| crystal | space group | method | result |
|---|---|---|---|
| FeGe | Pm-3m | MACE-MPA-0 (machine-learned potential) | shear modulus (Hill average) 72.71 GPa; Young's modulus (Hill average) 194.7 GPa; elastic constant C11 315.1 GPa; elastic constant C12 144.8 GPa; elastic constant C44 65.44 GPa; Poisson's ratio (Hill average) 0.339 |
| Sr$_2$Ag$_6$In | #164 | PET-OMAD-S (machine-learned potential) | shear modulus (Hill average) 14.50 GPa; Young's modulus (Hill average) 40.18 GPa; elastic constant C11 73.34 GPa; elastic constant C12 42.28 GPa; elastic constant C13 55.43 GPa; elastic constant C33 82.69 GPa |
| Ag$_2$BiO$_3$ | #7 | r²SCAN | shear modulus (Hill average) 12.37 GPa; Young's modulus (Hill average) 35.75 GPa; Poisson's ratio (Hill average) 0.445; longitudinal speed of sound in a polycrystal 3.818 km/s; transverse speed of sound in a polycrystal 1.199 km/s; elastic Debye temperature 164.1 K |
| CsAuZnTe$_2$ | #67 | PBEsol | shear modulus (Hill average) 4.92 GPa; Young's modulus (Hill average) 13.60 GPa; Poisson's ratio (Hill average) 0.381 |
| Na$_2$GaBO$_4$ | #82 | MACE-MPA-0 (machine-learned potential) | shear modulus (Hill average) 47.53 GPa; Young's modulus (Hill average) 121.8 GPa; elastic constant C11 198.4 GPa; elastic constant C12 40.77 GPa; elastic constant C13 75.94 GPa; elastic constant C33 93.67 GPa |
| CaPdCuZn | R3m | PET-OMat-S (machine-learned potential) | shear modulus (Hill average) 22.70 GPa; Young's modulus (Hill average) 58.45 GPa; elastic constant C11 111.1 GPa; elastic constant C12 50.20 GPa; elastic constant C13 16.57 GPa; elastic constant C33 58.86 GPa |
| Mg$_4$La$_4$Bi$_3$SbO$_2$ | #38 | MACE-MPA-0 (machine-learned potential) | shear modulus (Hill average) 25.72 GPa; Young's modulus (Hill average) 66.73 GPa; highest zone-centre vibration of the computed cell 267.3 cm⁻¹; energy of mixing from Mg2La2Sb2O and Mg2La2Bi2O in the I4/mmm structure 4.246 meV/atom; Poisson's ratio (Hill average) 0.297; longitudinal speed of sound in a polycrystal 3.592 km/s |
| Ba3SrPo4 | Pm-3m | HSE06 | shear modulus (Hill average) 16.51 GPa; Young's modulus (Hill average) 41.41 GPa; energy of mixing from BaPo and SrPo in the Fm-3m structure 13.44 meV/atom; Poisson's ratio (Hill average) 0.254; longitudinal speed of sound in a polycrystal 2.846 km/s; transverse speed of sound in a polycrystal 1.635 km/s |
| IrRh$_2$Co$_2$Ni$_3$ | #69 | MACE-MPA-0 (machine-learned potential) | shear modulus (Hill average) 119.0 GPa; Young's modulus (Hill average) 305.7 GPa; highest zone-centre vibration of the computed cell 259.2 cm⁻¹; energy of mixing from IrRh2Ni5 and IrRh2Co5 in the I4/mmm structure 2.455 meV/atom; Poisson's ratio (Hill average) 0.285; longitudinal speed of sound in a polycrystal 5.854 km/s |
| ordered AgInS$_{0.5}$Te$_{1.5}$ | #5 | r²SCAN | shear modulus (Hill average) 14.33 GPa; Young's modulus (Hill average) 38.79 GPa; Poisson's ratio (Hill average) 0.353; longitudinal speed of sound in a polycrystal 3.333 km/s; transverse speed of sound in a polycrystal 1.588 km/s; elastic Debye temperature 168.6 K |
| Ca$_2$Au$_2$Cu | #71 | MACE-MPA-0 (machine-learned potential) | shear modulus (Hill average) 16.97 GPa; Young's modulus (Hill average) 46.06 GPa; Poisson's ratio (Hill average) 0.357; longitudinal speed of sound in a polycrystal 3.128 km/s; transverse speed of sound in a polycrystal 1.475 km/s; elastic Debye temperature 174.1 K |
| HfTaSb2 | P21 | PET-OMat-S (machine-learned potential) | shear modulus (Hill average) 51.72 GPa; Young's modulus (Hill average) 136.0 GPa; highest zone-centre vibration of the computed cell 202.3 cm⁻¹; energy of mixing from HfSb and TaSb in the P213 structure 2.905 meV/atom; Poisson's ratio (Hill average) 0.315; longitudinal speed of sound in a polycrystal 4.023 km/s |
| Al$_3$Sc$_6$InGa$_2$N$_{12}$ | #2 | PET-OMat-S (machine-learned potential) | shear modulus (Hill average) 113.5 GPa; Young's modulus (Hill average) 286.4 GPa; highest zone-centre vibration of the computed cell 697.0 cm⁻¹; energy of mixing from AlSc2InN4 and AlSc2GaN4 in the P2/m structure 5.941 meV/atom; Poisson's ratio (Hill average) 0.262; longitudinal speed of sound in a polycrystal 8.361 km/s |
| BaMnP$_2$Se$_8$ | #147 | SevenNet-l3i5 (machine-learned potential) | shear modulus (Hill average) 7.64 GPa; Young's modulus (Hill average) 17.05 GPa; elastic constant C11 21.68 GPa; elastic constant C12 3.42 GPa; elastic constant C13 0.43 GPa; elastic constant C33 15.88 GPa |
| Cs$_2$PdS$_2$ | #71 | SevenNet-0 (machine-learned potential) | shear modulus (Hill average) 12.98 GPa; Young's modulus (Hill average) 33.87 GPa; Poisson's ratio (Hill average) 0.305; longitudinal speed of sound in a polycrystal 3.113 km/s; transverse speed of sound in a polycrystal 1.649 km/s; elastic Debye temperature 175.9 K |
| Rb$_2$TeSe$_2$ | #36 | PET-OMat-S (machine-learned potential) | shear modulus (Hill average) 7.45 GPa; Young's modulus (Hill average) 18.97 GPa; Poisson's ratio (Hill average) 0.273; longitudinal speed of sound in a polycrystal 2.420 km/s; transverse speed of sound in a polycrystal 1.353 km/s; elastic Debye temperature 134.3 K |